DFT results

Calculations on a Ga atom (with a share of the trapped electrons; neighbours O at 1.93, 1.94, 2.07 and 2.31 Å; nearest metal Ga at 2.49 Å; 4.91 Å from the defect) at an O vacancy holding one H (charge -1; as H on metal; the missing O was bonded to 2 Ga and 1 Zn; nearest metals Ga at 1.9 Å, Zn at 2.1 Å, Ga at 2.7 Å, Ga at 3.1 Å and Zn at 3.4 Å) in amorphous InGaZnO4 with HSE06 ΔSCF on r2SCAN geometries (remark: not checked against measurements; a learned potential made the glass; it may ionize in a larger cell; metals trap two of the electrons, and in HSE06 such forms are almost never as stable as charge +1; without the cell's charged background, about 0.2 eV higher per unit of positive charge) yield a core-electron binding energy shift ΔCEBE of Ga 2p from the Ga mean in the defect-free film of -0.96 eV.
With PBEsol ΔSCF on r2SCAN geometries, we obtain for the H–Al complex (H$_{i}$–Al$_{Hf}$) in monoclinic hafnium oxide (space group P2$_{1}$/c, No. 14) (charge 0, atom: O with 3 Hf at 2.05 to 2.11 Å, 2.9 Å from the defect) (remark: such values missed their lab check) a ΔE$_{B}$(O 1s) relative to the same site in the perfect lattice of -0.60 eV and a ΔE$_{B}$(O 1s) relative to the perfect-crystal O site average of -0.36 eV.
With r2SCAN meta-GGA, we obtain for an In atom (neighbours O at 2.08, 2.11, 2.21 and 2.39 Å; H at 1.80 Å; nearest metal Ga at 3.29 Å; 1.8 Å from the defect) at interstitial H (charge -1; as H on metal; nearest metals In at 1.8 Å, In at 2.7 Å, In at 2.7 Å, In at 3.1 Å and In at 3.1 Å) in amorphous In-Ga-Zn oxide (In:Ga:Zn = 10:1:1) (remark: such values missed their lab check, which had only other elements; a learned potential made the glass; usually not the lowest form at this charge) a ¹¹⁵In nuclear quadrupole coupling constant (C_Q) of -276 MHz and a η (EFG) of 0.63.
With HSE06 on r2SCAN+rVV10 geometries, we obtain for the polar o-phase of ZrO$_{2}$ (space group Pca2_1) doped with Mo at 12.5% of cation sites and charge-balanced by vacancies on 6.25% of cation sites (stress-free, one quasi-random Zr26Mo4O64 cell) (remark: not checked against measurements) a calculated energy gap (counting any defect levels) of 3.6 eV.
With LAK on r2SCAN geometries, we obtain for an O atom (bonded to 4 In at 2.05 to 2.24 Å) in In$_{2}$O$_{3}$ in the amorphous phase (defect-free, quenched sample 2) (remark: such values missed their lab check; a learned potential made the glass) a ¹⁷O quadrupolar coupling constant C_Q of -1.86 MHz.
Calculations on the reaction OC(O)C(O)CC(O)O* → CC(O)C(O)O* + CO2* on Cu(111) with optB88-vdW//rev-vdW-DF2 (remark: the same calculation in rev-vdW-DF2 missed its lab check) yield a transition-state energy relative to the adsorbed reactant of 0.69 eV.
With ωB97M-V//ωB97X-D3(BJ), we obtain for the gas-phase dissociation CuCl(C2Me2)⁻ → Cu(C2Me2)⁻ (as loosely held pieces) + Cl (C2Me2: 2-butyne) (remark: not checked against measurements) a dissociation energy D_0 of 4.69 eV.
Calculations on the recoil ejection of SiCl from the surface of (2×1)-reconstructed Si(100) surface with one H per dimer atom, of which 0.8 per nm² are then replaced with Cl (kick along the outward normal to the group SiCl as a whole, which has 3 Si-Si bonds to the surface and whose Si lies 1.94 Å below the highest atom, 1.18 nm² cell at 0 K) with PBEsol on r2SCAN geometries (remark: the same calculation in r2SCAN missed its lab check on differences between elements' cohesive energies) yield a frozen-fragment dissociation energy for loss of neutral SiCl of 6.42 eV.
With r2SCAN+rVV10, we obtain for a single Sb adatom on free-standing graphene containing a reconstructed V2(555-777) divacancy (where it lands, in a periodic sheet of 70 atoms) a vacuum level on the atom's side minus Fermi level of 4.53 eV.
With r2SCAN + SOC + Boltzmann transport, we obtain for TiRe (space group Pm-3m) (remark: the same calculation in r2SCAN missed its lab check) a resistivity due to electron-phonon scattering at 295 K of 6.86 uOhm cm, a resistivity due to electron-phonon scattering at 373 K of 9.03 uOhm cm and a resistivity due to electron-phonon scattering at 673 K of 17.2 uOhm cm.
With r2SCAN meta-GGA, we obtain for an O atom (bonded to 1 In and 3 Zn; 3.78 Å from the defect) at interstitial H (charge +1; as a hydroxyl; nearest metals Zn at 2.2 Å, Zn at 2.3 Å, In at 2.7 Å, In at 2.7 Å and In at 2.8 Å) in amorphous phase of In-Ga-Zn-O with 4:1:1 cation stoichiometry (remark: such values missed their lab check; a learned potential made the glass; includes a lasting rearrangement of the glass) a ¹⁷O quadrupolar coupling constant C_Q of -2.03 MHz and a η (EFG) of 0.59.
With r2SCAN+rVV10, we obtain for the reaction O-H* + SiH3(NiPr2) → O-SiH2(NiPr2)* + H2 (SiH3(NiPr2) = (diisopropylamino)silane) on a-SiO$_{2}$ slab with 4.1 surface OH per nm² (1.45 nm² cell) (remark: one patch of a glass that a learned potential made; the slab has a lower form) a H-H separation at the saddle point (bond formed in the reaction) of 0.84 Å, a Si–O separation at the saddle point for the bond that forms of 2.32 Å, a d$_{TS}$(O–H) of the bond cleaved in the reaction of 1.55 Å, a d$_{TS}$(Si–H) of the bond cleaved in the reaction of 1.79 Å and a lower limit on the imaginary-mode wavenumber at the TS of 575 cm-1.
With r2SCAN meta-GGA, we obtain for a Ga dangling bond back-bonded to three N atoms near the interface of SiO$_{2}$ on the polar faces of GaN (0.7 Å into the GaN from interface 1, the Ga face, (0001), of GaN against SiO2, total charge 0, reaction: Ga• + NH3 → Ga-NH2 + H) (remark: one path at one site in one model; the released atom ends up bonded, not free; not checked against measurements) a ΔE$_{IS}$ vs. DB⁰ + NH$_{3}$(g) of -0.87 eV, an E$_{TS}$ − E(DB⁰) − E(NH$_{3}$, gas) of 0.41 eV and a final-state energy on the reaction path, measured from the unreacted neutral dangling bond and isolated NH$_{3}$ of 0.34 eV.
Calculations on the reaction SiH3(NSi2H6) → Si3NH7* + H* + H* (in which further bonds part too) on bare W(110) (1.13 nm² cell) with r2SCAN+rVV10 (remark: not checked against measurements; other bonds change too; the path is probably at a poor site) yield a reaction energy to the adsorbed products, relative to the separated reactants of -5.54 eV.
With r2SCAN ΔSCF on r2SCAN+rVV10 geometries, we obtain for an N atom (bonded to H and 2 C, and to Ti of the surface) of intact adsorbed HNMe2 on bare (001) surface of C54-TiSi$_{2}$ (coverage 0.64 per nm²) (remark: not checked against measurements; the thin slab distorts; the surface is metastable, as it has a lower form) a core-level N 1s binding-energy shift (relative to N bonded to H and 2 C in gaseous HNMe2, after adding the adsorbate-free surface's work function) of -0.44 eV, an initial-state part of the N 1s shift (relative to N bonded to H and 2 C in gaseous HNMe2, after adding the adsorbate-free surface's work function) of 2.12 eV and a final-state (screening) part of the N 1s shift (relative to N bonded to H and 2 C in gaseous HNMe2, after adding the adsorbate-free surface's work function) of -2.56 eV.
Calculations on Si on Ga's site next to a vacancy of As in zinc-blende GaAs (space group F-43m) (net spin 0 μB at charge 0 and 1 μB at charge -1) with r2SCAN meta-GGA (remark: the same atoms are lower as another defect) yield a ΔQ (0/-1) of 5.50 amu^½ Å and a maximum atomic displacement between charge states 0 and -1 of 0.61 Å.
Calculations on HfO$_{2}$ in the polar orthorhombic Pca2_1 structure with Al replacing 12.5% and Ce replacing 6.25% of the cations, charge-balanced by vacancies on 3.12% of the O sites (stress-free, one quasi-random Hf26Al4Ce2O62 cell, uniform polarization reversal with oxygen crossing the cation planes, through Pbcm) with r2SCAN+rVV10 yield a cell volume per cation at the saddle point of 31.88 Å^3 and a calculated energy gap (at the transition state) of 1.6 eV.
With RPBE//rev-vdW-DF2, we obtain for the dissociation of adsorbed AlClF$_{2}$ into adsorbed AlClF and F on the Al/Co-terminated CoAl(110) surface (remark: this method puts whole depositions too far uphill) a ΔE$_{rxn}$ (species adsorbed separately) of 0.62 eV.
Calculations on the reaction Si-O + NH3 → Si-NH2 + H-O of one molecule with one Si-O bond in Si$_{32}$C$_{16}$O$_{48}$H$_{32}$ model of organosilicate glass (SiCOH) in which one bridge in four is CH$_{2}$ (at one 1.62 Å bond picked as typical, with the attacked Si bonded to 4 O, and the leaving O to 2 Si at an angle of 144° to the bond, at the transition state) with r2SCAN+rVV10 (remark: the glass is a bond-switching model) yield a partial-Hessian imaginary frequency (remaining host atoms fixed) of 190 cm-1, a distance of the departing oxygen atom from the attacked silicon atom of 1.98 Å, a d(Si–N) between the attacked atom and the N from the molecule of 1.84 Å, a r(N_mol···H_transferred) of 1.55 Å and an interatomic distance between the departing O and the migrating H of 1.04 Å.
Calculations on an extra In atom in hydrogenated amorphous silicon carbide (SiC:H) with 42% H (charge +1, Fermi level at mid-gap, mean over cells' lowest sites) with r2SCAN meta-GGA (remark: not checked against measurements; the glass is a bond-switching model) yield a solution energy with respect to elemental bulk In of 2.04 eV and a formation energy with μ_In set to the energy of an isolated In atom of -0.36 eV.
Calculations on CNH adsorbed on Si-terminated ZrSi2(021) (axes c < a < b) with rev-vdW-DF2 yield a Bader charge on the adsorbate (net) of -2.08 e, a work-function difference between the surface with and without the adsorbate, one adsorbate per 0.92 nm² of -0.50 eV and an ω$_{max}$ of the adsorbate (harmonic) of 3318 cm-1.
With ωB97M-V//ωB97X-D3(BJ), we obtain for the gas-phase dissociative ionization e⁻ + TaF4(NHtBu) → TaF3(NHtBu) + F⁺ + 2 e⁻ (remark: not checked against measurements) a thermodynamic threshold energy at 0 K of 23.57 eV.
With RPBE//r2SCAN+rVV10, we obtain for the reaction Cl* + H* → HCl(g) (recombinative desorption) at the two atoms of one dimer (Ge-Cl and Ge-H) on H-terminated Ge$_{0.875}$Sn$_{0.125}$(001)-(2×1) apart from the reaction site, pseudomorphically strained to Ge (−1.9%) (2.56 nm² cell) (remark: not checked against measurements; one random arrangement of the alloy) a reaction energy ΔE$_{r}$ to the isolated products of 1.26 eV, a ΔE$_{r}$ to the adsorbed product state, prior to desorption of 1.40 eV and a product desorption energy of -0.14 eV.
Calculations on the WCl(NH$_{2}$)⁺ + Cl + 2e⁻ channel in electron ionization of gaseous WCl$_{2}$(NH$_{2}$) with ωB97M-V//ωB97X-D3(BJ) (remark: not checked against measurements) yield a thermodynamic threshold energy at 0 K of 11.93 eV.